Simulation summary

Crystal	Space group	Case	Theory	Density of states within about 0.4 eV of the Fermi level [states/eV per atom]
HfTiZnGa	I-4m2, no. 119	neutral antisite titanium on the gallium sublattice, 32-atom cell	AM05	0.863